Simulation summary

Task: estimate the GGA-PBEsol result for the (11-20) facet of Ta2Nb2CN (No. 156) (6.2 Å slab).
Answer: near-Fermi-level density of states (DOS, window half-width ≈ 0.2 eV) 0.755 states/eV per atom

Q: What does EV93 give for the (1 0 1) facet of rutile iridium dioxide (12.9 Å slab)?
A: The near-Fermi-level density of states (DOS, window half-width ≈ 0.2 eV) is 0.537 states/eV per atom.

Q: What does r²SCAN give for the (1 1 0) facet of HfTiSi4 (No. 22) (6.3 Å slab)?
A: The near-Fermi-level density of states (DOS, window half-width ≈ 0.2 eV) is 0.479 states/eV per atom.

Task: estimate the r2SCAN+SOC result for the (11-20) facet of Zr2AlC (No. 166) (4.9 Å slab).
Answer: near-Fermi-level density of states (DOS, window half-width ≈ 0.2 eV) 0.719 states/eV per atom

Task: estimate the EV93 result for the (0 0 1) facet of Ca3Pd4Bi2 (No. 12) (8.9 Å slab).
Answer: near-Fermi-level density of states (DOS, window half-width ≈ 0.2 eV) 0.338 states/eV per atom

Q: What does r²SCAN give for the (10-10) facet of In2Sn7 (No. 162) (4.9 Å slab) (remark: doubtful: the cells may differ in a second way, such as a distortion that only some of them made, so their differences needn't come from the stated change)?
A: The near-Fermi-level density of states (DOS, window half-width ≈ 0.2 eV) is 0.568 states/eV per atom.

Q: What does GGA-PBEsol give for the (1 1 0) facet of VRu2Ga (No. 225) (6.3 Å slab)?
A: The near-Fermi-level density of states (DOS, window half-width ≈ 0.2 eV) is 0.927 states/eV per atom.

Task: estimate the GGA-PBEsol result for the (0 0 1) facet of Au8Sn (No. 139) (6.1 Å slab).
Answer: near-Fermi-level density of states (DOS, window half-width ≈ 0.2 eV) 0.296 states/eV per atom